DFT results

At the BEEF-vdW level, InAlTe₂ (R3m, No. 160) shows a near-Fermi-level density of states (DOS, window half-width ≈ 0.2 eV) of 0.203 states/eV per atom and an average Fermi velocity of 5.510 10⁵ m/s.
At the HSE06 hybrid DFT level, a neutral Sc vacancy (V_Sc) (10-fold site) in Sc₃Si₅ (P1, No. 1) (32-atom cell) shows a near-Fermi-level density of states (DOS, window half-width ≈ 0.4 eV) of 0.280 states/eV per atom.
According to r2SCAN meta-GGA, Ta3NbNi2Si4 (Cm) has a bulk elastic modulus of 229 GPa.
At the r2SCAN meta-GGA level, a Cd-on-Mo substitution (Cd_Mo) (10-fold site) in MoAl₄ (Cm, No. 8) (1 in 6) shows a substitutional energy of 2.71 eV.
According to r2SCAN meta-GGA, Zr substituting for Hf (site 3 of 3) in Hf3Ti3C2N4 (P3m1) (1 in 12) has a near-Fermi-level density of states (DOS, window half-width ≈ 0.4 eV) of 0.313 states/eV per atom.
At the DFT-LDA level, the (010) surface of PbCd3S4 (Cm) (8.4 Å film) shows an E_vac − E_CBM of 3.99 eV.
According to DFT-LDA, neutral antisite Se on the S sublattice (Se_S) (site 3 of 4) in Zn₂SSe (Pm, No. 6) (32-atom cell, from the pure elements) (remark: doubtful: it includes the strain energy of another functional's geometry) has a ΔE_f of 0.36 eV.
At the DFT (PBEsol) level, Ta2TiO6 (Cm) shows an average volume per atom of 11.3 Å³ per atom.
At the r²SCAN+rVV10 level, a neutral S vacancy (V_S) (site 6 of 7) in Mo₃ReS₇Te (Pm, No. 6) (24-atom cell, from the pure elements) shows a ΔE_f of 3.29 eV.
At the LAK level, the (11-20) surface plane of Ge₃SeTe₂ (P3m1, No. 156) (4.1 Å film) shows an E_vac − E_CBM of 3.97 eV.
According to r2SCAN meta-GGA, TiV₂C₂ (Immm, No. 71) has a calculated band gap of 0.00 eV.
According to r2SCAN meta-GGA, the (100) surface plane of Ba₄PBiO (I4mm, No. 107) (5.1 Å film) has an E_vac − E_CBM of 1.17 eV.
According to DFT (PBEsol), the (100) surface plane of LaPdZn₂Si (Imm2, No. 44) (8.5 Å film) has a near-Fermi-level density of states (DOS, window half-width ≈ 0.2 eV) of 0.498 states/eV per atom.
According to HSE06 hybrid DFT, a neutral Zn-on-Ga antisite in SrCa2Zn2Ga2 (R-3m) (28-atom cell, from the pure elements) (remark: doubtful: it includes the strain energy of another functional's geometry) has a ΔE_f of 0.73 eV.
At the vdW-DF2 level, Sc₃AgZn₈ (P3m1, No. 156) (remark: doubtful) shows an E_mix (ref. ScZn₂ and AgZn₂, both P63/mmc) of -36.11 meV atom⁻¹.
At the PBE0 level, a Hg-on-Ge substitution (Hg_Ge) in SnGe₃Te₄ (R3m, No. 160) (1 in 12) (remark: doubtful) shows a calculated maximum gap around the Fermi energy of 0.773 eV and a calculated energy of the lowest unoccupied state relative to the highest occupied state of 0.773 eV.